Computed values

We ran rev-vdW-DF2 on the (100) orthorhombic Mg2TaN3 surface (Cmc21, orthorhombic) (15.2 Å thick film) (remark: doubtful: it includes the strain energy of another functional's geometry) and found that its surface energy γ is 1.44 J/m2.
We ran DFT (LDA) on the (010) surface of Hf3Ti2In (Cmmm) (19.8 Å film) (remark: doubtful: it includes the strain energy of another functional's geometry) and found that its surface energy γ is 2.37 J/m2.
We ran HISS on the (101) surface of TaPt4 (I4/m) (13.3 Å film) (remark: doubtful: it includes the strain energy of another functional's geometry) and found that its surface energy γ is 2.36 J/m2.
When the (110) surface of BeZnS2 (Pmn21) (9.7 Å film) is calculated with HSE12s (remark: doubtful: it includes the strain energy of another functional's geometry), the surface energy γ is 1.11 J/m2.
We ran PET-OMAD-S (machine-learned potential) on the (010) orthorhombic MgCdS2 surface (Pmc21, orthorhombic) (14.1 Å thick film) and found that its surface energy γ is 0.41 J/m2.
When the (11-20) surface of K4NaAt5 (R-3m) (10.0 Å film) is calculated with PET-MAD-S 1.6 (machine-learned potential), the surface energy γ is 0.17 J/m2.
We ran DFT-PBEsol on the (100) tetragonal K2NaSbO4 surface (I-4, tetragonal) (15.3 Å thick film) and found that its surface energy γ is 0.31 J/m2.
We ran DFT (r2SCAN) on the (100) TlSe-type InGaSe2 surface (12.2 Å thick film) and found that its surface energy γ is 0.17 J/m2.